DFT results

DFT (r2SCAN) run on amorphous InGaZnO4 of low density (5.53 g/cm³), In atom (bonded to 5 O; to 6 O without the defect; 2.32 Å from the defect) at an O vacancy (charge +2; the missing O was bonded to 2 In, 1 Ga and 1 Zn; nearest metals Ga at 2.2 Å, In at 2.3 Å, In at 2.6 Å, Zn at 3.7 Å and Zn at 3.7 Å) (remark: not checked against measurements; a learned potential made the glass; includes a lasting rearrangement of the glass; without the cell's charged background, about 0.2 eV higher per unit of positive charge; with the core hole its sign may differ) finished: initial-state In 1s core-level binding energy shift relative to the In average in the defect-free film = 0.69 eV, defect-induced initial-state shift in the In 1s binding energy of the same atom = 0.49 eV